DFT results

The neutral point defect V_Rh (next to 12 Rh) in cubic Rh7Y (space group Fm-3m) (32-site supercell) was studied in DFT-PBEsol, where its electronic DOS in a window of about ±0.4 eV centered on the Fermi energy equals 1.043 states/eV per atom.